formula, symmetry, method, me* [mₑ]
Cs₂Ca₂NpO₆, C2/m, r2SCAN, 16.00
BaSr₂CaS₄, P2/m, r2SCAN+rVV10, 0.45
RbTbS₂, R3̄m, r2SCAN+rVV10, 0.53
Sr4LaFe4CrO15, Cm, r2SCAN+U, 1.50
RbSrAlF6, Imma, r2SCAN, 0.55
Li₂CuMgF₆, P1, r2SCAN, 28.00
KFeB₄O₆F₃, P2₁/c, r2SCAN+U, 41.00
MgCdMnTe3, P3m1, r2SCAN+rVV10, 1.50
LiCu₂PdCl₆, P1, r2SCAN, 3.80
Ta2Ir2GaSb, I-42d, r2SCAN, 0.35
MgCd₄O₅, I4/mmm, r2SCAN, 0.20
Zn2Ti2SnO7, Cmcm, r2SCAN, 2.10
BiInS₂, P3m1, r2SCAN+rVV10, 0.54
ScAlV₂O₆, P1, r2SCAN+U, 8.10
SrCeCuSeS₂, Cmcm, r2SCAN, 1.00
SrSe, P6₃/mmc, r2SCAN+rVV10, 0.46